DFT results

At the optB88-vdW level, Sn6H18F2N2Pd (C2/m) shows a calculated band-gap energy of 2.1 eV.
According to r2SCAN meta-GGA, Cr2HgN (Pmmn, #59) has an electronic density of states near the Fermi level (within about 0.2 eV) of 0.519 states/eV per atom, a spin polarisation of the electronic states near the Fermi level of 30.33 % and a largest atomic spin magnetic moment of 3.133 μB.